{"formula": "HfZr₂SiO₈", "sg": "C2/m, #12", "xc": "DFT-PBEsol", "cell volume per atom [Å³/atom]": 11}
{"formula": "InGaZnO₄", "sg": "R3m, #160", "xc": "PET-MAD-S 1.6+D3(BJ) (machine-learned potential)", "cell volume per atom [Å³/atom]": 12}
{"formula": "Ba₂SrHf₃O₉", "sg": "P4/mmm, #123", "xc": "DFT (LDA)", "average electron effective mass [m_0]": 0.44}
{"formula": "Y₂GeSiO₇", "sg": "Cm, #8", "case": "uniaxially strained by +1.5% along [001]", "xc": "DFT-PBE", "average electron effective mass [m_0]": 0.50}
{"formula": "CaOsO₂Se", "sg": "P4/mmm, #123", "xc": "SevenNet-0 (machine-learned potential)", "lowest zone-centre optic mode frequency (negative when imaginary) [cm^-1]": -193.8}
{"formula": "ordered Si₀.₅Ge₀.₂₅Sn₀.₂₅", "sg": "P3m1, #156", "case": "under biaxial strain of -3% in the (0001) plane", "xc": "GFN1-xTB (tight binding)", "lowest zone-centre optic mode frequency (negative when imaginary) [cm^-1]": 33.81}
{"formula": "YAlO₃", "sg": "R-3c, #167", "case": "under biaxial strain of +2.25% in the (0001) plane", "xc": "SevenNet-0+D3(BJ) (machine-learned potential)", "remark": "without LO-TO splitting", "maximum zone-center phonon frequency (no LO-TO splitting) [cm^-1]": 721}
{"formula": "ordered Ta₀.₅Nb₀.₅Al₃", "sg": "Cmmm, #65", "xc": "DFT-PBEsol", "cell volume per atom [Å³/atom]": 16}
{"formula": "ordered Mg₀.₇₅Zn₀.₂₅Se", "sg": "Cmmm, #65", "xc": "SevenNet-0 (machine-learned potential)", "remark": "without LO-TO splitting", "maximum zone-center phonon frequency (no LO-TO splitting) [cm^-1]": 292}
{"formula": "WO₃", "sg": "Pm-3m, #221", "case": "uniaxially strained by -2% along [110]", "xc": "GW (G0W0@PBE)", "calculated band gap [eV]": 1.0, "measured": "unstrained WO3 (P21/c): band gap 2.6 eV (bulk)"}
{"formula": "CdSnSb₂", "sg": "I-42d, #122", "xc": "PET-OMat-S (machine-learned potential)", "single-crystal elastic constant C44 [GPa]": 18.62, "Hill-averaged Poisson ratio": 0.354, "longitudinal sound speed in the polycrystalline material [km s⁻¹]": 3.161, "transverse wave speed c_T in a polycrystalline solid [km s⁻¹]": 1.504, "Debye temperature from elastic constants [K]": 152.1}
{"formula": "La₂Bi", "sg": "I4/mmm, #139", "xc": "DFT-PBEsol", "theoretical density [g/cc]": 8.239, "⟨d_NN⟩ [Å]": 3.323, "lattice parameter a [Å]": 4.626, "unit-cell parameter c [Å]": 18.34, "average first-shell bond length around the La site [Å]": 3.352}